Simulation summary

compound	space group	case	method	remark	result
model SiOCH: methylated a-SiO2, 2.8 Si-CH3 nm⁻², 1.4 OH nm⁻²	-	reaction phenol → OPh* + H* (by O-H scission, opening one of the surface's Si-O bonds), 10 Pa gas pressure, 1.45 nm² cell	transition-state theory on HSE06-D3(BJ)//r2SCAN+rVV10	r2SCAN+rVV10 missed its lab check on sticking probabilities; one patch of a glass that a learned potential made; the product can fall back, so it assumes a further step that takes 1 s; the slab may have a lower form	log10 of the net rate per site in s⁻¹, ignoring competing reactions (150 °C) -3.9; log10 of the net rate per site in s⁻¹, ignoring competing reactions (250 °C) -5.6; log10 of the net rate per site in s⁻¹, ignoring competing reactions (350 °C) -6.8; log10 of the net rate per site in s⁻¹, ignoring competing reactions (450 °C) -7.8
the aqueous cleavage of the Ge-Si bond of GeH2(SiH3)-SiH3 (a cluster model of SiGe) by water	-	3 further explicit waters, in pure water, direct path with no adduct	LC-ωPBE-D3(BJ)/SMD//B3LYP-D4	this method missed its lab check	Gibbs energy of the reactant complex relative to the separated reactants (25 °C) 20.6 kJ/mol; Gibbs energy of the first transition state relative to the separated reactants (Ge-O forms and Ge-Si breaks, 25 °C) 207.0 kJ/mol; Gibbs energy of the intermediate relative to the separated reactants (with the bond broken and a new group on the center, 25 °C) 195.2 kJ/mol; Gibbs energy of the product complex relative to the separated reactants (25 °C) 31.5 kJ/mol
H interstitial defect in a low-density amorphous InGaZnO4 network (4.75 g cm⁻³)	-	sample #6, 168 atoms	hybrid DFT (HSE06)	a learned potential made the glass; not checked against measurements; the RPA puts such levels lower in energy	transition level below conduction band (+1/-1, between each charge's most stable site, counting only the hydride at -1) -0.51 eV; transition level below conduction band (+1/-1, between each charge's most stable site) -0.13 eV
β-Ga2O3	C2/m	Bi on Ga's site, in its lowest form at each charge	DD-r2SCAN	the supercell may bias an open shell's anisotropy; not checked against measurements	lowest principal value of the elastic dipole (positive if it expands the crystal) (charge +1, Fermi level at the valence band top) 14.8 eV; middle principal value of the elastic dipole (positive if it expands the crystal) (charge +1, Fermi level at the valence band top) 16.3 eV; highest principal value of the elastic dipole (positive if it expands the crystal) (charge +1, Fermi level at the valence band top) 18.7 eV
gaseous Ge(NH2)	-	name: amidogermanium	B2GP-PLYP-D3(BJ)//ωB97X-D3(BJ)	not checked against measurements	vertical ionization energy 6.85 eV; adiabatic ionization energy 6.81 eV; adiabatic electron affinity 0.16 eV; anion vertical detachment energy 0.46 eV
bare Co(0001)	-	reaction HfCp(OMe)3 → Hf(OMe)3* + C5H5* (HfCp(OMe)3 = (cyclopentadienyl)trimethoxohafnium), 0.84 nm² cell, gas at 10 Pa	transition-state theory on r2SCAN+rVV10	this method missed its lab check on sticking probabilities; crowded by its periodic images; the saddle covers only part of the step; the saddle may be that of another motion; with estimated vibrations	log10 of the prefactor of the reaction from the adsorbed state in s⁻¹ (250 °C) 12.2; log10 of the rate constant of the reaction from the adsorbed state in s⁻¹ (250 °C) 6.1
t-Hf0.5Zr0.5O2 (space group P42/nmc) with uncompensated vacancies on 1.56% of the O sublattice	-	fully relaxed, single Hf16Zr16O63 SQS	DFT (PBEsol)	the same calculation in r2SCAN+rVV10 missed its lab check	energy relative to the polar Pca21 phase 48.8 meV per formula unit
adsorbed layer of I atoms on Al-terminated Ni2Al3(10-11)	-	periodic surface cell of 1.21 square nanometres	rev-vdW-DF2	not checked against measurements	mean formation energy per adsorbate (0.8 per nm², against I2(g)) -2.24 eV; mean formation energy per adsorbate (1.7 per nm², against I2(g)) -2.25 eV; mean formation energy per adsorbate (2.5 per nm², against I2(g)) -2.19 eV; mean formation energy per adsorbate (3.3 per nm², against I2(g)) -2.15 eV; mean formation energy per adsorbate (4.1 per nm², against I2(g)) -2.09 eV; mean formation energy per adsorbate (5.0 per nm², against I2(g)) -1.99 eV